Calculated properties

Task: estimate the DFT (r2SCAN) result for GaFe6Ge (Fm-3m).
Answer: largest atomic magnetic moment 2.65 μ_B, volume magnetization μ0M 1.79 T, magnitude of the spin polarization at the Fermi level 8 % and lowest energy among non-FM spin configurations, referenced to FM 158 meV per magnetic atom

Task: estimate the DFT (r2SCAN) result for WTiCu6S8 (F-43m).
Answer: cell volume per atom 20.1 Å³/atom

Q: What does DFT-PBE give for Hf4N5I (P-3m1)?
A: The cell volume per atom is 14.8 Å³/atom.

Task: estimate the r2SCAN+rVV10 result for VSi2O6 (P-1).
Answer: bulk elastic modulus 48 GPa

Q: What does hybrid DFT (HSE06) give for ordered In0.5Ga0.5Br (Pmma)?
A: The computed bandgap energy is 1.09 eV.

Q: What does DFT (r2SCAN) give for LaCu5As3 (Cmcm)?
A: The D_calc is 7.66 g/cm^3, the energy above the lowest-energy combination of other phases is 29 meV atom⁻¹, the cohesive energy per atom is 3.97 eV per atom and the N(EF) is 0.26 per eV per atom.

Task: estimate the DFT-PBE result for K2CO3 (P63/mmc).
Answer: magnetization M 0.00 μB per atom

Task: estimate the r2SCAN+U fit to orders result for MnFeInO4 (R3m) (transition: Néel).
Answer: Weiss temperature θ from a fit to spin-configuration energies -962 K

Task: estimate the DFT (r2SCAN) result for Mn3Li3CN2 (P4/nmm).
Answer: largest atomic magnetic moment 3.38 μ_B, volume magnetization μ0M 0.00 T, magnitude of the spin polarization at the Fermi level 0.0 % and lowest energy among non-FM spin configurations, referenced to FM -397 meV per magnetic atom

Task: estimate the hybrid DFT (HSE06) result for Hg2TeI (C2/c).
Answer: computed Eg (direct) 1.83 eV

Task: estimate the DFT-PBE result for NbCsCl3 (P63/mmc).
Answer: ΔHf -1.44 eV per atom

Task: estimate the r2SCAN+U result for SrFeO(BO3) (P-6).
Answer: computed bandgap energy 2.42 eV